{"compound": "bulk diffusion of N in fcc Au", "method": "RPBE", "remark": "the same calculation in r2SCAN missed its lab check", "Q = E_f + E_m (E_f = 0 if no defect must form) [eV]": 0.66}
{"compound": "CdTe", "space_group": "#216", "system": "compression ∥ [111], all other σ_ij = 0", "method": "DFT (r2SCAN)", "lateral strain in the [1-10] direction at 12% axial compression [%]": 3.7, "lateral strain in the [1-10] direction at 14% axial compression [%]": 4.3, "lateral strain in the [1-10] direction at 16% axial compression [%]": 4.9, "lateral strain in the [1-10] direction at 18% axial compression [%]": 5.5, "lateral strain in the [1-10] direction at 20% axial compression [%]": 6.1, "lateral strain in the [1-10] direction at 22% axial compression [%]": 6.6}
{"compound": "migration of the N atom deeper into Mo at its (111) surface", "system": "initial state: most stable surface site, final state: most stable subsurface site down to 2.15 Å, moving atom: the most weakly adsorbed of 3 N per cell (5.8 nm⁻²), others remain adsorbed", "method": "r2SCAN+rVV10 + harmonic transition-state theory on rescaled rev-vdW-DF2 geometries and vibrations", "remark": "not checked against measurements", "rate constant at 200 °C expressed as log₁₀(k/s⁻¹)": -17.0, "rate constant at 300 °C expressed as log₁₀(k/s⁻¹)": -11.8, "rate constant at 400 °C expressed as log₁₀(k/s⁻¹)": -8.2}
{"compound": "intermediate (INT) along the aqueous-phase pathway for Si–O bond breaking by F⁻ in the Si(OSiH3)2F-OSiH3 cluster model of SiO2", "system": "3 further explicit waters, etchant at 1 mol/L, associative path; at this point: adduct", "method": "ωB97M-V/SMD//B3LYP-D4", "Si(central)–O(leaving) Wiberg index": 0.66, "IAO atomic charge at the Si centre [e]": 1.93, "intrinsic atomic orbital (IAO) charge of the departing oxygen [e]": -1.00}
{"compound": "Si46N32C26H28 model of a-SiCN:H at 21 at% H", "system": "reaction Si-H + H2 → Si-H + H2 of one molecule with one Si-H bond, r(Si–H) = 1.47 Å, one bond selected for low E_TS, attacked Si CN = 1 (H) + 2 (N) + 1 (C), leaving H CN = 1 (Si)", "method": "r2SCAN+rVV10", "remark": "not checked against measurements; the glass is a bond-switching model; this glass's gap and easiest reactions may be those of defects", "ΔE(free molecule + empty glass → pre-reaction complex) [eV]": 0.87}
{"compound": "reconstructed, initially unterminated m-HfO2(001) with S substituting for O (11.4 per nm²)", "system": "recoil ejection of S from the surface, one trajectory with 10.09 eV imparted along the outward normal to S lying 1.84 Å below the uppermost atom and held to the surface by 6 S-Hf bonds, 1.06 nm² surface cell at 0 K", "method": "r2SCAN molecular dynamics", "maximum restoring force F_max on S [eV/Å]": 3.84, "sulfur height increase Δh at peak force [Å]": 1.70, "ejection angle from the surface normal as the S clears the surface [°]": 61, "surface-parallel component of the S kinetic energy at escape [eV]": 0.55, "kinetic energy E_k of the slab as the sulfur atom comes free of the surface [eV]": 1.70, "max. displacement in the slab as the S gets clear [Å]": 0.44}
{"compound": "amorphous InGaZnO4 with a surface OH density of 6.9 nm⁻²", "system": "band of the bend of OH bonded to Ga (the lower in wavenumber of 2 such; one mode per cell) at the reacting site after the step O-H* + O-AlMe2* → (O)2AlMe* + CH4 (earlier: AlMe3 monomer binds at O-H and loses Me as CH4), 1.2 nm² per periodic cell", "method": "r2SCAN+rVV10", "remark": "not checked against measurements; one small patch, and a learned potential made the glass; noisy force constants; the product may have lower forms", "IR intensity per cell from the dynamic dipole normal to the surface [km/mol]": 26}
{"compound": "clean MgO(100) slab", "system": "C atom (in a molecule with no bond to the surface; bonded to H, 2 C and Ru; one of 8 alike) of intact adsorbed Ru(EtCp)2, at a coverage of 0.71/nm²", "method": "PBEsol ΔSCF on r2SCAN+rVV10 geometries", "remark": "not checked against measurements", "core-level C 1s binding-energy shift (relative to C bonded to H, 2 C and Ru in gaseous Ru(EtCp)2, a mean over 8 such atoms) [eV]": -0.66}